{"compound": "CH4 adsorbed on Si(111)-(1×1)-F with monolayer F termination of the top Si atoms", "system": "intact molecule, surface coverage 0.87 nm^-2", "method": "r2SCAN+rVV10", "remark": "an idealized termination", "Q_Bader(adsorbate), net [e]": 0.01, "ΔE_vac on adsorption [eV]": -0.01}
{"compound": "O monovacancy near the interface of HfO2-capped, In-terminated InP(001)", "system": "1.2 Å into the amorphous HfO2 from interface 1, the upper cation-terminated (001) face of InP against HfO2, at a site bonded to 2 Hf + 1 In", "method": "HSE06 hybrid DFT", "remark": "one site in one model; a metastable level; this method missed its lab check; includes rebonding", "Franck–Condon (vertical) charge transition level, +1 → 0, above the InP valence band edge [eV]": 1.78, "ionic relaxation energy in charge state 0 after a vertical transition from charge state +1 [eV]": 0.77, "Franck–Condon (vertical) charge transition level, 0 → +1, above the InP valence band edge [eV]": -0.11, "ionic relaxation energy in charge state +1 after a vertical transition from charge state 0 [eV]": 1.11, "total mass-weighted displacement, +1/0 [amu^½ Å]": 21.2}
{"compound": "reaction Ru(acac)2(CO)2* + H* → Ru(acac)(CO)2* + Hacac* on Ru(10-15)", "system": "Hacac: acetylacetone (enol), acac: acetylacetonate", "method": "RPBE//rev-vdW-DF2", "remark": "a lower path, on which other bonds change too, may exist; the barrier may be far too high, as the path may not begin at the reactant's lowest pose; only an estimate, as no saddle converged", "E_act vs. separately adsorbed reactants [eV]": 1.21}
{"compound": "amorphous gallium zinc oxide with an atomic Ga:Zn ratio of 1:1", "system": "O atom (bonded to 1 Ga and 3 Zn; 3.34 Å from the defect) at an O vacancy holding two H (charge +2; as one H on metal and a hydroxyl; the missing O was bonded to 2 Ga and 1 Zn; nearest metals Ga at 1.5 Å, Zn at 2.4 Å, Ga at 2.5 Å, Zn at 3.1 Å and Zn at 3.3 Å)", "method": "LAK on r2SCAN geometries", "remark": "such values missed their lab check; a learned potential made the glass", "¹⁷O quadrupolar coupling constant C_Q [MHz]": -2.84}
{"compound": "XeF2 adsorbed on bare GaN(10-10)", "system": "coverage 1.01 per nm², intact", "method": "ωB97M-V//r2SCAN+rVV10", "remark": "not checked against measurements; at best metastable, as a reacted form is lower in r2SCAN+rVV10", "adsorption energy (negative if bound) [eV]": -0.90}
{"compound": "bare ZrN(100) following fluorine adsorption, 14.3 × 10¹⁴ cm⁻² F added", "system": "removal of one surface atom as ZrF4(g), 0.84 nm² supercell", "method": "RPBE//r2SCAN+rVV10", "remark": "not checked against measurements; a rebuilt layer, which a real surface needn't reach; an upper bound; the slab may be too thin", "lowest removal energy found among the sites, with any ligands supplied by the surface [eV]": 0.77}
{"compound": "θ-Al2O3", "system": "(Mg_Al–Si_Al) defect complex, charge -1, spin 1/2, on the Al site with 4 O at a mean 1.77 Å and the Al site with 6 O at a mean 1.93 Å, about C1 symmetry, nucleus: O with 1 Si at 1.71 Å and 2 Al at 1.82 to 1.84 Å, 1.71 Å from the atom with the most spin", "method": "HSE06 hybrid DFT", "remark": "this charge is never the stable one", "spin-up minus spin-down p occupation in the atom's PAW sphere [electrons]": 0.065}
{"compound": "alpha-Ga2O3", "space_group": "R-3c", "system": "C on O's site", "method": "HSE06 hybrid DFT", "remark": "a further charge may be stable", "highest stable charge state [e]": 6}